At the r2SCAN level, MgScYO4 in Aem2 shows an effective mass of electrons of 1.15 m_0. According to TPSS, Sr2HfSnO6 in I4/m, no. 87 has an effective mass of electrons of 0.37 m_0. At the rSCAN level, germanium nitride (Ge3N4) in I-43d, no. 220 (P = 15 GPa) shows an effective mass of electrons of 0.26 m_0. According to PBEsol, an ultrathin sheet of VReSe4 has an effective mass of electrons of 0.58 m_0. At the LDA level, ScInGa2O6 in Cm, no. 8 (ε_biax = -1% in the (001) plane) shows an effective mass of electrons of 0.26 m_0. According to r²SCAN+rVV10, B2NP in P-6m2, no. 187 (P = 1.5 GPa) has an effective mass of electrons of 0.12 m_0. At the mBJ level, MgZnSe2 in Cm, no. 8 shows an effective mass of electrons of 0.23 m_0. According to LDA, In2GeSiO7 in Cm, no. 8 (-2.25% equibiaxial strain in (001), other strain components zero) has an effective mass of electrons of 0.31 m_0.